We ran PBEsol+D3 on MgHgZnTe3 (Pm) (remark: doubtful: it includes the strain energy of another functional's geometry) and found that its energy relative to the P3m1 order with 33% unlike pairs is 3.398 meV/atom.